Simulation summary

When Li on Al's site next to Mg on Al's site in wurtzite AlN (space group P63mc) (charge 0, spin 3/2, about Cs symmetry, nucleus: N with 3 Al at 1.86 to 1.87 Å and 1 Li at 2.03 Å, 3.08 Å from the atom with the most spin) is calculated with DD-PBE0 on HSE06 geometries, the isotropic part of the nitrogen-14 hyperfine tensor is 5.60 MHz, the nitrogen-14 anisotropic hyperfine parameter (A∥ − a)/2 is 2.50 MHz, the ¹⁴N quadrupole coupling constant e²qQ/h is 0.81 MHz and the Voronoi spin population of the atom is 0.198 electrons.